Computed values

| Formula | Symmetry | System | Functional | Result | experiment |
|---|---|---|---|---|---|
| TlGa4AsP4 | I-4 | - | r²SCAN+rVV10 | ρ 5.20 g/cc; ΔE vs. competing phases 60 meV/atom; E_coh per atom 3.53 eV/atom | - |
| Be2C | Fm-3m | - | r²SCAN+rVV10 | ρ 2.48 g/cc; ΔE vs. competing phases -297 meV/atom; E_coh per atom 5.46 eV/atom | density 2.43 g/cm³ (antifluorite), cohesive energy 5.12 eV per atom (cubic, atomization energy from thermochemical data at 298 K) |
| PtBaSb | P-6m2, no. 187 | - | r²SCAN+rVV10 | ρ 8.57 g/cc; ΔE vs. competing phases -54 meV/atom; E_coh per atom 4.79 eV/atom; density of states at the Fermi level 0.60 per eV per atom | - |
| Na2SnO3 | C2/m | - | DFT-r2SCAN | ρ 4.90 g/cc; ΔE vs. competing phases -107 meV/atom; E_coh per atom 4.25 eV/atom | - |
| Sn4ZrSc | I41md, no. 109 | - | DFT-r2SCAN | ρ 7.24 g/cc; ΔE vs. competing phases 4 meV/atom; E_coh per atom 4.24 eV/atom; density of states at the Fermi level 0.34 per eV per atom | - |
| manganese(II) sulfide | P-3m1, no. 164 | - | DFT-PBE | ρ 3.08 g/cc; ΔE vs. competing phases 46 meV/atom; E_coh per atom 4.09 eV/atom | MnS (Fm-3m): cohesive energy 4.03 eV per atom; MnS (cubic, Fm-3m): density 3.99 g/cm³ (theoretical density) |
| CoCuKF7 | Pc, no. 7 | - | r²SCAN+U | ρ 3.77 g/cc; ΔE vs. competing phases 21 meV/atom | - |
| Os2MnZr3 | P4/mmm, no. 123 | - | DFT-r2SCAN | ρ 10.98 g/cc; ΔE vs. competing phases 50 meV/atom; E_coh per atom 6.50 eV/atom; density of states at the Fermi level 0.66 per eV per atom | - |
| B2 ZnSc | - | - | DFT-PBE | ρ 4.87 g/cc; ΔE vs. competing phases -71 meV/atom; E_coh per atom 2.99 eV/atom; density of states at the Fermi level 0.99 per eV per atom | - |
| Hf5BAs3 | P63/mcm, no. 193 | - | r²SCAN+rVV10 | ρ 12.45 g/cc; ΔE vs. competing phases 70 meV/atom; E_coh per atom 6.42 eV/atom; density of states at the Fermi level 0.29 per eV per atom | - |
| Ag2Te4IBr | C2, no. 5 | - | r²SCAN+rVV10 | ρ 5.75 g/cc; ΔE vs. competing phases 45 meV/atom; E_coh per atom 2.55 eV/atom | - |
| FeMn5Ge2 | P-4m2, no. 115 | - | r²SCAN+rVV10 | ρ 7.69 g/cc; ΔE vs. competing phases 13 meV/atom; E_coh per atom 3.95 eV/atom; density of states at the Fermi level 0.60 per eV per atom | - |
| cesium hexafluorozirconate | Fm-3m, no. 225 | - | r²SCAN+rVV10 | ρ 4.18 g/cc; ΔE vs. competing phases 46 meV/atom; E_coh per atom 5.12 eV/atom | - |
| Ni3LiO6 | R3, no. 146 | - | DFT-r2SCAN | ρ 5.41 g/cc; ΔE vs. competing phases 60 meV/atom; E_coh per atom 4.41 eV/atom; density of states at the Fermi level 0.22 per eV per atom | - |
| Sc2Co3Si | R-3m | - | DFT-r2SCAN | ρ 5.95 g/cc; E_coh per atom 4.98 eV/atom; density of states at the Fermi level 0.536 per eV per atom | - |
| 6R-calcium disilicide | - | - | r²SCAN+rVV10 | ρ 2.46 g/cc; ΔE vs. competing phases -16 meV/atom; E_coh per atom 4.39 eV/atom; density of states at the Fermi level 0.15 per eV per atom | density 2.5 g/cm³ (298 K) |
| zirconium carbosulfide | R-3m, no. 166 | - | DFT-r2SCAN | ρ 6.01 g/cc; E_coh per atom 6.97 eV/atom; density of states at the Fermi level 0.324 per eV per atom | Zr2CS (P63/mmc): density 6.2 g/cm³ (theoretical density from lattice parameters) |
| Ag3BaRa2P3 | P-62m, no. 189 | - | DFT-r2SCAN | ρ 6.80 g/cc; ΔE vs. competing phases 17 meV/atom; E_coh per atom 3.43 eV/atom | - |
| Ta3W2C4 | R-3m | no spin | DFT-r2SCAN | ρ 15.32 g/cc; E_coh per atom 8.25 eV/atom; density of states at the Fermi level 0.325 per eV per atom | - |
| PtNi5Ti2 | Cmcm, no. 63 | - | DFT-r2SCAN | ρ 10.02 g/cc; density of states at the Fermi level 0.162 per eV per atom | - |
| Mo2FeMgO8 | P1, no. 1 | - | r²SCAN+U | ρ 4.39 g/cc; ΔE vs. competing phases 29 meV/atom | - |
| Hf2N2Se | P-3m1, no. 164 | - | DFT-PBE | ρ 10.13 g/cc; E_coh per atom 6.80 eV/atom | - |
| SnPbCs2 | C2, no. 5 | - | DFT-r2SCAN | ρ 4.62 g/cc; E_coh per atom 2.21 eV/atom | - |
| CsMnF4 | P4/n | - | r²SCAN+rVV10 | ρ 4.48 g/cc; ΔE vs. competing phases -16 meV/atom; E_coh per atom 4.36 eV/atom | - |